We ran r2SCAN+rVV10 on the trigonal InZnIO6(10-10) surface (P321) and found that its semilocal IP is 8.46 eV and its CBM depth below vacuum (semi-local functional) is 6.39 eV.
We ran r2SCAN+rVV10 on the monoclinic AlGaS3(1 0 0) surface (C2/m) and found that its semilocal IP is 6.18 eV and its CBM depth below vacuum (semi-local functional) is 4.13 eV.
We ran r2SCAN+rVV10 on the cubic TaTl3Te4(1 1 0) surface (I-43m) and found that its semilocal IP is 5.07 eV and its CBM depth below vacuum (semi-local functional) is 3.40 eV.
We ran r2SCAN+rVV10 on the trigonal SnMgI4(0001) surface (P-3m1) and found that its semilocal IP is 5.53 eV and its CBM depth below vacuum (semi-local functional) is 3.23 eV.